Computed values

Within G0W0@r2SCAN, before the exciton, orthorhombic SrB₃PO₈ (P2₁2₁2₁) is found to have a calculated band gap by G0W0, before the exciton of 9.33 eV.